DFT results

Calculations on γ-SnCsBr3 with HSE06 with spin-orbit coupling yield a calculated band gap Eg of 0.8 eV.